Σ25 (430)[001] symmetric tilt grain boundary in fcc Ir; DFT (r2SCAN); d_min(Ir-Ir) 2.37 Å